Crystal & Case & Theory & Remark & Result \\
\hline
gaseous VI4 & name: vanadium tetraiodide & binary-encounter-Bethe (BEB) theory on Hartree-Fock orbitals with an ωB97M-V threshold & not checked against measurements; its ionization threshold is unsure; Hartree-Fock's electronic state may differ from DFT's & maximum total electron-impact ionization cross section 23.0 Å²; electron energy at which the ionization cross section peaks 56 eV \\
elementary step Co(CO)3* + * → Co(CO)2* + CO* on Co(0001) & - & rev-vdW-DF2 & this method missed its lab check; a ligand is bound by another atom than usual; the program warned about an electronic state & activation energy from the adsorbed reactant 0.10 eV \\
clean (0001) surface of ruthenium & bis(ethylcyclopentadienyl)ruthenium adsorbed on a full inhibitor layer of aniline (bound by aniline → C6H6N* + ½ H2; 1.9 per nm²), less one molecule per cell,, 1.57 nm² periodic slab, gas held at 10 Pa & transition-state theory on rev-vdW-DF2//r2SCAN+rVV10 & not checked against measurements; with estimated vibrations & log10 of the equilibrium site occupancy (fraction of sites) by the intact molecule at 250 °C, neglecting reactions 0.0 \\
amorphous La2O3 film on amorphous SiO2 & O atom (bonded to 1 Si at 1.62 Å and 3 La at 2.52 to 2.87 Å; 0.3 Å into the amorphous La2O3 from the interface) in a stack & HSE06 ΔSCF & atoms' shifts narrowly missed their lab check; one small model of the interface & EB − ⟨EB⟩ for O 1s (average taken inside the amorphous La2O3) 2.20 eV \\